Calculated properties

VPS3 [C2/m] | r²SCAN+rVV10 | density: 3.07 g/cc | formation energy with respect to competing phases: -44 meV per atom | cohesive energy (E_coh): 4.33 eV per atom
PaUO5 [Pmma] | r²SCAN | E_form: -3.7 eV per atom
La2Mn4Si3H2 [I4/mmm] | r²SCAN | computed band gap Eg: 0.0 eV
RbV2HSe2 [P4/mmm] | r²SCAN | E_form: -1.0 eV per atom
Y3PS3 [Pm-3m] | r²SCAN | V/N: 24 A^3/atom
La(OH)3·H2O [P2_1] | r²SCAN+D4 | V/N: 9 A^3/atom
HfTeSe [P3m1] | r²SCAN+D3 | E_form: -1.3 eV per atom
SrCaPt [F-43m] | GGA-PBE | E_form: -0.7 eV per atom
Cs2KYBr6 [P2_1/c] | r²SCAN+rVV10 | density: 3.74 g/cc | formation energy with respect to competing phases: 10 meV per atom | cohesive energy (E_coh): 3.70 eV per atom
Pb2TiVO6 [P4mm] | r²SCAN+U | E_form: -2.3 eV per atom
EuFeO2 [P4/mmm] | r²SCAN | V/N: 13 A^3/atom
Cs2CdO2 [Pbcn] | r²SCAN | V/N: 24 A^3/atom